Simulation summary

Within r2SCAN+rVV10, an individual Au adatom on Ru(0001) at +1.5% (tensile) in-plane biaxial strain (remark: the program warned about an electronic state) is found to have a d_min(adatom–Ru) at the saddle point of the lowest-energy hopping path of 2.61 angstrom, an adatom z coordinate at the saddle point of the easiest hop, with the clean surface's topmost atom at z = 0 of 2.18 angstrom, a QTAIM (Bader) charge at the saddle point of the lowest-barrier hop of -0.28 e and an absolute Hirshfeld spin moment of the adatom at the saddle point of the easiest hop of 0.00 Bohr magnetons.